{"compound": "amorphous 3:1:1 indium-gallium-zinc oxide", "system": "O atom (bonded to 2 In and 2 Zn; 3.73 Å from the defect) at interstitial H (charge -1; as a hydroxyl; nearest metals In at 2.7 Å, In at 2.8 Å, In at 2.9 Å, Ga at 2.9 Å and Zn at 3.1 Å)", "method": "DFT-r2SCAN", "remark": "such values missed their lab check; a learned potential made the glass; it may ionize in a larger cell; metals trap two of the electrons, and in HSE06 such forms are almost never as stable as charge +1; includes a lasting rearrangement of the glass", "nuclear quadrupole coupling constant C_Q of ¹⁷O [MHz]": 2.84, "asymmetry ηQ of the quadrupole coupling tensor": 0.73}
{"compound": "gaseous TiBr", "system": "name: titanium monobromide", "method": "ωB97X-D3(BJ)", "distance between Ti and Br [Å]": 2.412}
{"compound": "rutile-based superlattice of TiO2 and GeO2 layered parallel to the (100) plane", "system": "7 + 1 cation planes per period, cell relaxed to zero stress, P2/m", "method": "HSE06 on r²SCAN+rVV10 geometries", "remark": "not checked against measurements", "calculated E_gap [eV]": 3.33}
{"compound": "Nb on Mo's site in free-standing monolayer MoS2 (2H) under 2% biaxial tension", "method": "rev-vdW-DF2", "remark": "such values missed their lab check", "trap level Et − Ev (0/+) [eV]": -0.28, "trap depth Ec − Et (0/+) [eV]": 1.59, "ε(+1/0) − E_vac [eV]": -6.33, "trap level Et − Ev (−/0) [eV]": 0.47, "trap depth Ec − Et (−/0) [eV]": 0.84, "ε(0/-1) − E_vac [eV]": -5.58}
{"compound": "reaction Sc(acac)3* → Sc(acac)2* + acac* on Sc/Si-terminated ScSi(010) (axes c < a < b)", "system": "acac: acetylacetonate", "method": "r²SCAN+rVV10//rev-vdW-DF2", "remark": "the same calculation in rev-vdW-DF2 missed its lab check; the program warned about an electronic state", "energy barrier for the surface reaction from the adsorbed initial state [eV]": 1.04, "saddle-point energy with respect to the gaseous reactant [eV]": -4.57}
{"compound": "beta-Si3N4 (0001) surface, 6.0 NH2/nm² + 6.0 NH/nm²", "system": "reaction N-MoF5* + NH3 → N-MoF4(NH2)* + HF (co-reactant's ligand exchange; following N-H* + MoF6 → N-MoF5* + HF; the grafted Mo is bonded to one N of the surface; one surface proton has also moved), 1.50 nm² slab cell", "method": "transition-state theory on HSE06-D3(BJ)//r²SCAN+rVV10", "remark": "r2SCAN+rVV10 missed its lab check on barriers; the products lie above the transition state; the saddle may be that of another motion", "log10 of the rate constant in s⁻¹ from the adsorbed state at 300 °C": 4.7, "log10 of the rate constant in s⁻¹ from the adsorbed state at 400 °C": 5.6}
{"compound": "Σ3 [1-10] (110)/(114) asymmetrical tilt grain boundary in diamond-structure silicon", "method": "DFT-PBEsol", "remark": "not checked against measurements; may depend on the cell's size", "work of separation [J m-2]": 2.52}
{"compound": "bare (0001) surface of α-Al2O3", "system": "C atom (bonded to 3 H and O) of intact adsorbed MeOH, 0.73 nm⁻² coverage", "method": "PBEsol ΔSCF on r²SCAN+rVV10 geometries", "remark": "not checked against measurements", "C 1s ΔBE vs. C bonded to 3 H and O in MeOH gas [eV]": 0.16}
{"compound": "adsorbate-free Ru (0001) facet", "system": "C atom (bonded to H, 2 C and Ru, and to Ru of the surface; one of 2 alike) of intact adsorbed Ru(EtCp)2, 0.99 nm⁻² coverage", "method": "r²SCAN ΔSCF on r²SCAN+rVV10 geometries", "remark": "not checked against measurements; at best metastable, as a reacted form is lower", "C 1s binding energy shift relative to C bonded to H, 2 C and Ru in gas-phase Ru(EtCp)2 (1.43, 1.43 and 2.18 Å from its heavy neighbors), with the adsorbate-free surface's work function added [eV]": 0.18, "initial-state part of the C 1s shift (relative to C bonded to H, 2 C and Ru in gaseous Ru(EtCp)2, 1.43, 1.43 and 2.18 Å from its heavy neighbours, after adding the adsorbate-free surface's work function) [eV]": 2.34, "final-state (screening) part of the C 1s shift (relative to C bonded to H, 2 C and Ru in gaseous Ru(EtCp)2, 1.43, 1.43 and 2.18 Å from its heavy neighbours, after adding the adsorbate-free surface's work function) [eV]": -2.16}
{"compound": "the gas-phase ion-pair formation e⁻ + CoH → Co⁺ + H⁻ + e⁻", "method": "CCSD(T)//ωB97X-D3(BJ)", "remark": "not checked against measurements; spin-contaminated", "Eth (thermochemical, 0 K) [eV]": 9.38}
{"compound": "an O vacancy in amorphous InGaZnO4 of low density (5.24 g/cm³)", "method": "HSE06 (relaxed in HSE06)", "remark": "a learned potential made the glass; not checked against measurements", "standard deviation among samples of the long-range migration barrier measured from the deepest site, charge +2 [eV]": 0.24}
{"compound": "complex of one oxygen vacancy and 2 hydrogen atoms near the a-Al2O3/a-SiO2 interface", "system": "2.1 Å deep in a-Al2O3, measured from interface 1", "method": "TASK", "remark": "one site in one model; the passivant doesn't stay bonded at the defect; an unsure charge correction; the same calculation in HSE06 missed its lab check", "Et − Ev (+4/+2), a-Al2O3 [eV]": 1.09}
{"compound": "single Cu adatom on a 1-ML pseudomorphic Au overlayer on W(110)", "method": "transition-state theory on PBEsol with r²SCAN+rVV10's prefactor", "remark": "not checked against measurements; the added element's arrangement is assumed; the prefactor is assumed, and may be tenfold off", "kex per path, adatom ↔ surface atom (T = 25 °C) [s⁻¹]": 0.021, "kex per path, adatom ↔ surface atom (T = 100 °C) [s⁻¹]": 14, "kex per path, adatom ↔ surface atom (T = 250 °C) [s⁻¹]": 22000, "kex per path, adatom ↔ surface atom (T = 400 °C) [s⁻¹]": 1.3e+06}
{"compound": "the reaction Mo(PF2)(PF3)* → Mo(PF3)* + PF2* on Mo(110)", "method": "rev-vdW-DF2", "dTS(Mo-P), breaking bond [Å]": 2.75, "ν‡ (magnitude of the imaginary frequency, fixed slab) [cm-1]": 117, "net Bader charge on the adsorbate in the activated complex [e]": -0.93, "E_ZPE(TS) − E_ZPE(IS) [eV]": -0.02}
{"compound": "a free-standing (101) film of 5 cation layers cut from polar orthorhombic (Pca21) Hf0.5Zr0.5O2", "system": "polar axis c, Hf and Zr in alternate planes, bare", "method": "LDA on r²SCAN+rVV10 geometries", "remark": "not checked against measurements; includes the effect of the field from its faces' net charge; it may have no barrier to the lower form; only metastable", "slab energy in excess of the bulk crystal divided by the total area of both surfaces [J m-2]": 1.967, "ΔE_tot w.r.t. the bulk P21/c phase [meV per cation]": 947.1}
{"compound": "B2La5N6", "space_group": "C2/m", "system": "structure optimized with r2SCAN, axes chosen so that a > c > b", "method": "HSE06 + Boltzmann transport with a constant relaxation time", "remark": "the same calculation in r2SCAN missed its lab check on Hall coefficients for a constant mean free path; so anisotropic that a polycrystal's value can lie far from the mean", "orientationally averaged weak-field ordinary Hall coefficient at 295 K [×10⁻¹⁰ m³/C]": -22.1}